ReMoO6 in P4/mmm (+2% biaxial strain in the (001) plane) was studied in PBE, where its D(E) averaged from about 0.2 eV below to about 0.2 eV above E_F equals 0.167 states/eV per atom, its energy relative to the unstrained structure equals 20.05 meV atom⁻¹ and its half-trace of the in-plane stress tensor (compression negative) equals 11.04 GPa.
Within PBEsol, Ta in Im-3m (+1.6% uniaxial strain along [110]) is found to have a D(E) averaged from about 0.2 eV below to about 0.2 eV above E_F of 1.353 states/eV per atom and a mean Fermi speed of 5.867 10⁵ m/s.
Within PBEsol, Sc₂TaVAl₂As₂ in Pm (under 6 GPa pressure) is found to have a D(E) averaged from about 0.2 eV below to about 0.2 eV above E_F of 0.325 states/eV per atom.
Within vdW-DF-C09, NbWS4 in Cm is found to have a D(E) averaged from about 0.2 eV below to about 0.2 eV above E_F of 0.458 states/eV per atom.
CaTiAsBr in Pmm2 (cell parameters taken from CaTiAsI) was studied in revPBE (remark: doubtful), where its D(E) averaged from about 0.2 eV below to about 0.2 eV above E_F equals 0.304 states/eV per atom and its degree of spin polarisation around E_F equals 99.78 %.
Within optB88-vdW, ScZrRu₃Ni₃ in P4̄m2 (uniaxial [110] strain of -0.8%) is found to have a D(E) averaged from about 0.2 eV below to about 0.2 eV above E_F of 1.001 states/eV per atom.
IrNiGeSi in Pmc2₁ (uniaxial [001] strain of +2.4%) was studied in LDA, where its D(E) averaged from about 0.2 eV below to about 0.2 eV above E_F equals 0.368 states/eV per atom and its σ (uniaxial, tension positive) equals 4.159 GPa.
Within WC, Rh2VSn in Fm-3m is found to have a D(E) averaged from about 0.2 eV below to about 0.2 eV above E_F of 1.518 states/eV per atom, a mean Fermi speed of 1.746 10⁵ m/s, a degree of spin polarisation around E_F of 52.05 % and a largest local magnetic moment (spin contribution) of 1.564 Bohr magnetons.